Simulation summary

Compound & Symmetry & Case & Theory & Remark & Surface energy per unit area [J m-2] \\
\hline
Y3NiSn5(10-10) slab & P-62m, no. 189 & 13.3 Å thick film & SG4 & doubtful: it includes the strain energy of another functional's geometry & 0.73 \\
AgCu2Sn4 & R-3m & (10-11) surface, 11.2 Å film & PET-MAD-S 1.6 (machine-learned potential) & - & 0.70 \\
Fr2Te3(110) slab & Cmc21, no. 36 & 6.9 Å thick film & HSE12 & doubtful: it includes the strain energy of another functional's geometry & 0.10 \\
CdSnO3 (cadmium metastannate) & R3c, no. 161 & (11-20)-oriented surface, 11.1 Å thick film & HISS+SOC & doubtful: it includes the strain energy of another functional's geometry & 1.36 \\
RhCu2Al3(110) slab & P4/mmm, no. 123 & 10.7 Å thick film & r2SCAN meta-GGA & - & 1.26 \\
Pd2P(010) slab & Cmc21, no. 36 & 8.3 Å thick film & r2SCAN meta-GGA & doubtful: it includes the strain energy of another functional's geometry & 1.05 \\
B5PAs2Sb2(010) slab & Imm2, no. 44 & 6.9 Å thick film & MS-PBEl & doubtful: it includes the strain energy of another functional's geometry & 1.26 \\
PdCo3SiGe3(010) slab & Cm, no. 8 & 7.1 Å thick film & HSE06 hybrid DFT & doubtful: it includes the strain energy of another functional's geometry & 1.50 \\
VMo4Ir5 & P4/mmm & (110) surface, 3.9 Å film & HSE06 hybrid DFT & doubtful: it includes the strain energy of another functional's geometry & 3.19 \\
Y2FeC2 & C2/m & (001) surface, 16.9 Å film & HSE12s & doubtful: it includes the strain energy of another functional's geometry & 1.95 \\
TaNb2W2Mo & Cmmm & (100) surface, 9.6 Å film & DFT (PBEsol) & - & 3.62 \\
KAu3Sn3(100) slab & Pmmn, no. 59 & 4.7 Å thick film & PET-OMAD-S (machine-learned potential) & - & 0.44 \\